When Ti4TaP5 in P-6m2 is calculated with r²SCAN, the volume per atom is 15.6 Å3/atom.